[r2SCAN+rVV10] one CH4 molecule on free-standing monolayer h-BN with a four-atom hole (one N and its three neighbours) whose 6 rim atoms are replaced by O, at the transition state for passing through: harmonic wavenumber of the guest with the sheet held still (highest mode) = 3372 cm-1, harmonic wavenumber of the guest with the sheet held still (2nd highest mode) = 3312 cm-1, harmonic wavenumber of the guest with the sheet held still (3rd highest mode) = 3215 cm-1, harmonic wavenumber of the guest with the sheet held still (4th highest mode) = 3118 cm-1, harmonic wavenumber of the guest with the sheet held still (5th highest mode) = 1596 cm-1, harmonic wavenumber of the guest with the sheet held still (6th highest mode) = 1571 cm-1
[r2SCAN+rVV10] individual Br atom on a suspended single-layer h-BN membrane with an isolated nitrogen monovacancy, the relaxed defect's two sides differ, and one is called the upper, where it lands from above: harmonic wavenumber of the guest with the sheet held still (highest mode) = 209 cm-1
[r2SCAN+rVV10] single CO molecule on a pristine freestanding hexagonal SiO2 bilayer, at the penetration transition state: harmonic wavenumber of the guest with the sheet held still (highest mode) = 2201 cm-1, harmonic wavenumber of the guest with the sheet held still (2nd highest mode) = 253 cm-1, harmonic wavenumber of the guest with the sheet held still (3rd highest mode) = 250 cm-1, harmonic wavenumber of the guest with the sheet held still (4th highest mode) = 188 cm-1, harmonic wavenumber of the guest with the sheet held still (5th highest mode) = 185 cm-1, imaginary wavenumber along the path with the sheet held still = 109 cm-1
[r2SCAN+rVV10] one B atom on free-standing monolayer h-BN with a divacancy, at the penetration transition state (remark: changing places with one of the sheet's atoms may be far easier): harmonic wavenumber of the guest with the sheet held still (highest mode) = 1032 cm-1, harmonic wavenumber of the guest with the sheet held still (2nd highest mode) = 720 cm-1, harmonic wavenumber of the guest with the sheet held still (3rd highest mode) = 428 cm-1
[r2SCAN+rVV10] one Ar atom on free-standing graphene with a divacancy whose 4 rim atoms are replaced by O, at the penetration transition state: harmonic wavenumber of the guest with the sheet held still (highest mode) = 375 cm-1, harmonic wavenumber of the guest with the sheet held still (2nd highest mode) = 297 cm-1, imaginary wavenumber along the path with the sheet held still = 164 cm-1
[r2SCAN+rVV10] single Se atom on freestanding graphene with one C monovacancy, at the penetration transition state: harmonic wavenumber of the guest with the sheet held still (highest mode) = 454 cm-1, harmonic wavenumber of the guest with the sheet held still (2nd highest mode) = 453 cm-1, harmonic wavenumber of the guest with the sheet held still (3rd highest mode, negative if imaginary) = -268 cm-1
[r2SCAN+rVV10] one Ar atom on free-standing monolayer h-BN with a ten-atom hole (two fused rings) whose 8 rim atoms each carry one H, penetration transition state, optimized defect has two distinct faces, one denoted upper: harmonic wavenumber of the guest with the sheet held still (highest mode) = 142 cm-1, harmonic wavenumber of the guest with the sheet held still (2nd highest mode) = 109 cm-1
[r2SCAN+rVV10] single He atom on pristine freestanding graphene, at the penetration transition state: harmonic wavenumber of the guest with the sheet held still (highest mode) = 1947 cm-1, harmonic wavenumber of the guest with the sheet held still (2nd highest mode) = 1943 cm-1, imaginary wavenumber along the path with the sheet held still = 1160 cm-1
[r2SCAN+rVV10] single CH4 molecule on a suspended graphene membrane with a nanopore left by one missing six-membered ring and 6 oxygen atoms replacing the rim carbons, at the penetration transition state: harmonic wavenumber of the guest with the sheet held still (7th highest mode) = 1343 cm-1, harmonic wavenumber of the guest with the sheet held still (8th highest mode) = 1324 cm-1, harmonic wavenumber of the guest with the sheet held still (9th highest mode) = 1322 cm-1, harmonic wavenumber of the guest with the sheet held still (10th highest mode) = 395 cm-1, harmonic wavenumber of the guest with the sheet held still (11th highest mode) = 375 cm-1, harmonic wavenumber of the guest with the sheet held still (12th highest mode) = 193 cm-1
[r2SCAN+rVV10] one Se atom on free-standing monolayer h-BN with a single B vacancy, at the transition state for passing through: harmonic wavenumber of the guest with the sheet held still (highest mode) = 363 cm-1, harmonic wavenumber of the guest with the sheet held still (2nd highest mode) = 326 cm-1, harmonic wavenumber of the guest with the sheet held still (3rd highest mode, negative if imaginary) = -314 cm-1
[r2SCAN+rVV10] one H atom interacting with a free-standing 1H-WS2 monolayer containing one V_S on its top face, where it lands from above: harmonic wavenumber of the guest with the sheet held still (highest mode) = 1226 cm-1, harmonic wavenumber of the guest with the sheet held still (2nd highest mode) = 1114 cm-1, harmonic wavenumber of the guest with the sheet held still (3rd highest mode) = 271 cm-1
[r2SCAN+rVV10] single Cl atom on freestanding pristine hexagonal 2L-SiO2, at the point of landing (remark: within the noise): harmonic wavenumber of the guest with the sheet held still (highest mode) = 67 cm-1, harmonic wavenumber of the guest with the sheet held still (2nd highest mode) = 49 cm-1, harmonic wavenumber of the guest with the sheet held still (3rd highest mode, negative if imaginary) = -38 cm-1